Calculated properties

1. Tl2NbIO6 (R3m): BEEF-vdW (remark: doubtful) conduction-band effective mass 2.50 m0
2. KNa2Au3Sb2 (R-3m): r2SCAN meta-GGA (remark: doubtful: the gap is so narrow that the bands may be inverted) conduction-band effective mass 0.16 m0
3. Na4BaAs2 (R-3m): DFT (PBEsol) conduction-band effective mass 0.08 m0
4. Ag2GaBSe4 (I-4): DFT (PBEsol) conduction-band effective mass 0.09 m0
5. K2TeCl4I2 (I4/m): HSE06 hybrid DFT conduction-band effective mass 0.69 m0
6. ordered InSe0.75S0.25 (Pm): r2SCAN+D3(BJ) conduction-band effective mass 0.13 m0
7. LiCuSc2S4 (I-42m): mBJ conduction-band effective mass 1.49 m0
8. ordered Ga2Se1.5Te1.5 (Cm): r2SCAN+D3(BJ) conduction-band effective mass 0.33 m0
9. AgAlSiTe3Se (P1): DFT (PBEsol) conduction-band effective mass 0.47 m0
10. K2TeI4 (I4/mmm): HSE06 hybrid DFT conduction-band effective mass 0.46 m0
11. CdB2TiO6 (R-3): DFT (PBEsol) conduction-band effective mass 2.06 m0
12. In5GaAs6 (P31m): AK13 conduction-band effective mass 0.05 m0